Compound & Case & Theory & Remark & Result \\
\hline
clean Si(111)-2×2 with adatoms & band of the antisymmetric Si-H stretch of SiH3 bonded to Si (4 modes per cell) at the reacting site after the step Si2H6(g) → SiH3* + SiH3* (at an adatom and the nearest rest atom (bare Si and bare Si)), 1.5 nm² cell & DFT (PBEsol) & the product may have lower forms & harmonic vibrational frequency (intensity-weighted average) 2142 cm^-1 \\
low-cristobalite SiO$_{2}$(101) (single-silanol coverage: 4.9 nm⁻²) & band of the antisymmetric Si-O stretch of O bonded to two Si (one mode per cell) at the reacting site after the step O-SiH2I* + H2O → O-SiH2(OH)* + HI (earlier: SiH2I2 binds at O-H and loses I as HI), 1.6 nm² cell & DFT (PBEsol) & such values missed their lab check in r2SCAN+rVV10; the product may have lower forms & harmonic vibrational wavenumber ν̃ 1152 cm^-1 \\